DFT results

With RPBE on r²SCAN geometries, we obtain for interstitial W (W_i) diffusion in niobium diboride (NbB2) in P6/mmm (remark: not checked against measurements) an energy of the true interstitial above the lowest form, where it takes a host atom's site of 1.13 eV.